First-principles data

compound, space group, system, method, remark, surface energy σ [J/m²]
monoclinic In5Sn2Bi5(1 1 3) surface, C2/m, -, RPBE, perhaps lowered by a distortion, 0.15
tetragonal BaMn2Ge2(0 0 1) surface, I4/mmm, -, r2SCAN, -, 0.83
cubic MgCr2O4 (magnesium chromite), Fd-3m, (1 0 0) slab, r2SCAN+U, may be polar, 2.05
rhombohedral Mg2Ni3P(01-12) surface, R-3m, spin polarization neglected, r2SCAN+rVV10, -, 1.72
tetragonal NaTl3Se4(1 0 0) surface, P4/mcc, -, r2SCAN+rVV10, -, 0.33
monoclinic Sc3ZrO(4 2 -1) surface, Cm, -, r2SCAN, -, 1.48
tetragonal ZrCuGe2(1 1 1) surface, P4/nmm, -, r2SCAN, -, 1.48
tetragonal Sc2Ir5BeB2(1 1 0) surface, P4/mbm, alternative termination, r2SCAN, -, 2.41
orthorhombic CaSc5Pd6(0 1 0) surface, Cmmm, -, r2SCAN, -, 1.06
tetragonal RaCrO4(1 1 4) surface, I4_1/a, spin polarization neglected, r2SCAN, -, 0.44
orthorhombic Tb3NiSi2(0 0 1) surface, Pnma, -, r2SCAN, -, 1.26
rhombohedral Sr7ZrSi6O21(3-2-12) surface, R-3, -, r2SCAN, may be polar, 1.55